{"formula": "ordered Ga₀.₃₇₅Al₀.₆₂₅P₀.₂₅As₀.₇₅", "sg": "#160", "case": "beryllium dopant on an aluminum site (site 4 of 5), 1 in 15", "xc": "r2SCAN+D3(BJ)", "substitution energy [eV]": 1.38}
{"formula": "RbNa2H3", "sg": "Immm", "xc": "HSE06", "calculated smallest direct gap [eV]": 4.181}